[r2SCAN] AlNi6Ti (No. 123): L* = 85, redness (a*) = 3, CIELAB b* = 3, CIELAB chroma = 5
[r2SCAN] InMgCa (No. 129): L* = 87, redness (a*) = -3, CIELAB b* = 13, CIELAB chroma = 13
[r2SCAN] Hf2NbAg (P4/mmm): L* = 76, redness (a*) = 2, CIELAB b* = 3, CIELAB chroma = 4
[r2SCAN] SrRhAg (Imma): L* = 79, redness (a*) = -2, CIELAB b* = 3, CIELAB chroma = 4
[r2SCAN] InAu4MgY2 (No. 123): L* = 85, redness (a*) = 0.00, CIELAB b* = 19, CIELAB chroma = 19
[r2SCAN] Sc3ZrSn2N2 (P3m1): L* = 77, redness (a*) = -3, CIELAB b* = 2, CIELAB chroma = 4
[r2SCAN] Co3SrGe2 (No. 194): L* = 74, redness (a*) = 7, CIELAB b* = 5, CIELAB chroma = 8
[r2SCAN] Cu4Ni2Zr3 (No. 189): L* = 78, redness (a*) = -1, CIELAB b* = -3, CIELAB chroma = 3